According to PBEsol0, Li₂TaNbO₆ in R3̄, no. 148 (+2.4% biaxial strain parallel to (0001), zero out-of-plane strain) has a calculated direct band gap of 5.002 eV.
At the PBE level, ordered Ge₀.₇₅Si₀.₂₅O₂ in P2, no. 3 (under +1.5% shear between [001] and [010]) shows a calculated direct band gap of 2.101 eV.